First-principles data

monoclinic AgCu2Ga5 (Cm, No. 8) / r2SCAN meta-GGA / cell volume per atom: 15.7 Å3/atom
CdZn4S2Se3 (R3m), +1.2% biaxial strain in the (0001) plane / r2SCAN meta-GGA / cell volume per atom: 23.0 Å3/atom
tetragonal Nb4VRh5 (P4/mmm, No. 123) / r2SCAN meta-GGA / E_form: -0.45 eV/atom
triclinic PdAgSn6 (P-1, No. 2) / PET-OMat-S (machine-learned potential) / cell volume per atom: 25.4 Å3/atom
tetragonal Ni9ZnSb2 (I4/mmm, No. 139), I4/mmm order with 67% unlike pairs / DFT (PBEsol) / E_form: -0.18 eV/atom
trigonal In3Cu2Co2Sb3 (P3m1, No. 156) / r2SCAN meta-GGA / density of states within about 0.2 eV of the Fermi energy: 0.451 states/eV per atom / Hill-averaged shear modulus GH: 36.27 GPa / Young's modulus E in the Hill approximation: 95.85 GPa / elastic stiffness coefficient c11: 136.6 GPa / elastic stiffness coefficient c12: 78.86 GPa / elastic stiffness coefficient c13: 62.99 GPa
UPt5Al2 (I4/mmm) / MACE-MPA-0 (machine-learned potential) / frequency of the lowest Γ-point optical mode (negative values denote imaginary frequencies): 55.47 cm^-1
orthorhombic Ti4IrNiAl6 (Imm2, No. 44) / DFT (PBEsol) / cell volume per atom: 14.7 Å3/atom
MgAlGaHfO6 (R3) / WC / conduction-band effective mass: 0.41 m0
tetragonal CuSiP2 (I-42d, No. 122), -3.6% uniaxial strain along [100] / DFT (PBEsol) / cell volume per atom: 17.6 Å3/atom
trigonal TiVSn2S8 (P-3m1, No. 164) / HSE06+D3(BJ) (remark: doubtful) / computed band gap: 0.44 eV
tetragonal NpCo2Ge2 (I4/mmm, No. 139) / r2SCAN meta-GGA / magnetic moment per atom: 0.82 Bohr magnetons per atom
C5H4N2O2 (P21/m) / HSE06+D3(BJ) / frequency of the lowest Γ-point optical mode (negative values denote imaginary frequencies): 35.09 cm^-1
BaSrZr2O6 (Imm2), -1% uniaxial strain along [100] / r2SCAN meta-GGA / conduction-band effective mass: 0.70 m0
cubic copper(II) sulfide (F-43m, No. 216) / WC (remark: doubtful: it includes the strain energy of another functional's geometry) / E_form: -0.22 eV/atom; vs experiment: CuS (covellite, P63/mmc): formation enthalpy -53.1 kJ/mol (298.15 K)
CdSiCl6 (R-3) / DFT (PBEsol) (remark: without LO-TO splitting) / ω_max(Γ): 379 cm^-1